Simulation summary

crystal & symmetry & method & shear modulus (VRH average) [GPa] & Young's modulus (Voigt–Reuss–Hill average) [GPa] & VRH Poisson's ratio & speed of sound (longitudinal, polycrystalline) [km s⁻¹] & transverse acoustic velocity vT in polycrystalline form [km s⁻¹] & ΘD (elastic) [K] \\
\hline
FePt2Pd6 & C2/m & MACE-MPA-0 (machine-learned potential) & 63.30 & 170.4 & 0.346 & 4.508 & 2.187 & 295.9 \\